We ran transition-state theory on RPBE//r2SCAN+rVV10 on the etch step (*O)3Si(CH3) + HF(g) + H2O(g) → (*O)3SiF + CH4(g) + H2O(g) (HF replacing CH3, with H2O as the proton's relay) on α-cristobalite SiO2(101) with a surface Si-CH3 density of 4.9 nm⁻² (1.63 nm² supercell) (remark: r2SCAN+rVV10 missed its lab check on barriers) and found that its log10 of the rate constant of crossing the barrier in s⁻¹ (from the adsorbed state, 25 °C) is -28.5 and its log10 of the rate constant of crossing the barrier in s⁻¹ (from the adsorbed state, 250 °C) is -11.6.